Simulation summary

Q: What does r2SCAN give for a Zn atom (bonded to 4 O at 1.88 to 2.05 Å) in underdense amorphous InGaZnO4 of density 5.53 g/cm³ (quenched sample no. 8, free of defects) (remark: such values missed their lab check; a learned potential made the glass)?
A: The QCC C_Q for Zn-67 is 22.9 MHz and the electric-field-gradient (EFG) asymmetry η is 0.61.